DFT results

Within r²SCAN, AgScSe2 (space group P-3m1) is found to have a lattice constant a of 3.900 Å, a lattice constant c of 6.626 Å, a density of 5.913 g/cm³, a mean distance to the nearest neighbour of 2.762 Å and a mean distance from Ag to its 6 nearest neighbours of 2.867 Å. Measurements on AgScSe2 (orthorhombic, AgErSe2 type, P212121) find a density of 5.33 g/cm³ (X-ray density).
PtS3TeZr (space group P3m1) was studied in r2SCAN+rVV10, where its lattice constant a equals 3.721 Å and its lattice constant c equals 11.50 Å.
Substitutional beryllium on the magnesium site (BeMg) in wurtzite MgTe (12.5% Be doping) was studied in HSE, where its lattice constant a equals 4.493 Å, its lattice constant c equals 7.337 Å, its mean distance from the doped site to its 4 nearest neighbours equals 2.518 Å and its change in volume per atom equals -4.749 %.
Within r2SCAN+D3(BJ), substitutional bismuth on the tellurium site (BiTe) (site 2 of 3) in ordered MoS0.5Se0.75Te0.75 (space group P1) (1/6 substitution) is found to have a lattice constant a of 3.317 Å, a lattice constant b of 5.784 Å, a lattice constant c of 13.99 Å, a mean distance from the doped site to its 3 nearest neighbours of 2.869 Å and a change in volume per atom of 0.179 %.
Within r²SCAN, ordered Ge1.75Si1.25C (space group P1) is found to have a lattice constant a of 3.515 Å, a lattice constant b of 6.243 Å and a lattice constant c of 12.16 Å.
Substitutional thallium on the aluminum site (TlAl) in AlGeNi4 (space group Pmc21) (1/4 substitution) was studied in r²SCAN, where its lattice constant a equals 3.804 Å, its lattice constant b equals 7.367 Å, its lattice constant c equals 5.030 Å, its mean distance from the doped site to its 10 nearest neighbours equals 2.595 Å and its change in volume per atom equals 3.686 %.
Within r²SCAN, ordered Hf0.25Zr0.75C (space group R-3m) is found to have a lattice constant a of 3.319 Å and a lattice constant c of 32.52 Å.
Within HSE, Mn substituting for Zn in orthorhombic ZnSiN2 (space group Pna21) (1 in 8) is found to have a lattice constant a of 5.245 Å, a lattice constant b of 6.293 Å, a lattice constant c of 5.027 Å, a mean distance from the doped site to its 4 nearest neighbours of 2.101 Å and a change in volume per atom of 0.723 %.
Within HSE, substitutional nickel on the cobalt site (NiCo) in a sheet of AuCoF6 (1/4 substitution) is found to have a lattice constant a of 4.784 Å, a lattice constant b of 5.474 Å, a height between the outermost atoms of 2.995 Å, a mean distance from the doped site to its 2 nearest neighbours of 1.731 Å and a change in area per atom of -2.137 %.
Substitutional tungsten on the hafnium site (WHf) in Hf6NZr2 (space group Fm-3m) (1/24 substitution) was studied in r²SCAN, where its lattice constant a equals 8.974 Å, its mean distance from the doped site to its nearest neighbour equals 2.159 Å and its change in volume per atom equals -1.220 %.
Substitutional antimony on the selenium site (SbSe) (next to 1 Mg and 3 Zn) in ordered Mg0.5Zn0.5Se0.75Te0.25 (space group Cm) (1/12 substitution) was studied in r²SCAN, where its lattice constant a equals 13.76 Å, its lattice constant b equals 4.232 Å, its lattice constant c equals 7.355 Å, its mean distance from the doped site to its 4 nearest neighbours equals 2.684 Å and its change in volume per atom equals 1.588 %.
Hf2PSe2 (space group R-3m) was studied in r2SCAN+D3(BJ), where its lattice constant a equals 3.695 Å and its lattice constant c equals 27.60 Å.
Within r²SCAN, substitutional gallium on the germanium site (GaGe) in Ca2Ge3Pt (space group P6/mmm) (1/12 substitution) is found to have a lattice constant a of 8.467 Å, a lattice constant c of 4.232 Å, a mean distance from the doped site to its 3 nearest neighbours of 2.433 Å and a change in volume per atom of 0.407 %.
Co2Fe5Ni (space group I4/mmm) was studied in GGA-PBEsol, where its lattice constant a equals 5.613 Å and its lattice constant c equals 5.605 Å.
Within r²SCAN, O3RuSr (space group I4/mcm) is found to have a lattice constant a of 5.514 Å and a lattice constant c of 7.978 Å.
Substitutional tungsten on the titanium site (WTi) in L12 Ir3Ti (space group Pm-3m) (1/8 substitution) was studied in r²SCAN, where its lattice constant a equals 3.853 Å, its mean distance from the doped site to its 12 nearest neighbours equals 2.713 Å and its change in volume per atom equals 0.165 %.